compound & case & theory & remark & oxygen-17 quadrupolar coupling C_Q [MHz] \\
\hline
amorphous InGaZnO4 (cooled at 270 K/ps) & O atom (bonded to 1 In and 3 Zn; 3.10 Å from the defect) at interstitial H (charge +1; as a hydroxyl; nearest metals Ga at 2.3 Å, Ga at 2.7 Å, Zn at 2.7 Å, In at 2.8 Å and Zn at 3.0 Å) & LAK on r2SCAN geometries & such values missed their lab check; a learned potential made the glass & 3.27 \\